First-principles data

PBEsol on HSE06 geometries run on diamond cubic Si [Fd-3m], Zn on Si's site next to interstitial Fe, charge 0, spin 2, about Cs symmetry, nucleus: Si with 3 Si at 2.35 to 2.39 Å, 1 Zn at 2.47 Å and 1 Fe at 2.56 Å, 2.56 Å from the atom with the most spin, mean of 2 alike finished: spin-up minus spin-down electron count in the atom's Voronoi cell = 0.122 electrons
r2SCAN on HSE06 geometries run on 4H-SiC [P63mc], vacancy of C next to a vacancy of C, 4H polytype, charge +1, spin 1/2, on the hexagonal site of C and the quasi-cubic site of C, about Cs symmetry, nucleus: C with 4 Si at 1.88 to 1.89 Å, 4.69 Å from the atom with the most spin, mean of 2 alike finished: spin-up minus spin-down electron count in the atom's Voronoi cell = 0.012 electrons